formula & case & method & remark & result \\
\hline
β-ZrF4(100) slab & top Zr atom (originally bonded to 6 F), simulation cell with a 1.54 nm² cross-section parallel to the surface & r2SCAN+rVV10 & - & q_Bader(Zr) 2.88 e; shortest zirconium–surface bond length 2.02 Å \\
β-ZrF4(-111) slab & top Zr atom (originally bonded to 6 F) carrying 2 py (py = pyridine), simulation cell with a 1.80 nm² cross-section parallel to the surface & r2SCAN+rVV10 & a state may be metastable & q_Bader(Zr) 2.83 e; total Bader charge of the ligands 0.30 e; displacement of the Zr atom away from the surface -0.02 Å; shortest zirconium–surface bond length 1.98 Å; number of surface bonds retained by the Zr atom 5 \\
surface-fluorinated monoclinic ZrO2(-111) (F coverage: 18.0 atoms/nm²) & top Zr atom (originally bonded to already come out onto the surface, 6.4 Å from its site, and has 6 F) carrying 3 Br (the surface has 3 F fewer), restructured surface, 1.33 nm² supercell & r2SCAN+rVV10 & a state may be metastable; the surface has many rebuilt forms, and lower ones may exist; the surface is metastable, as it has a lower form & q_Bader(Zr) 2.44 e; total Bader charge of the ligands -1.64 e; displacement of the Zr atom away from the surface 0.02 Å; shortest zirconium–surface bond length 2.20 Å; number of surface bonds retained by the Zr atom 3 \\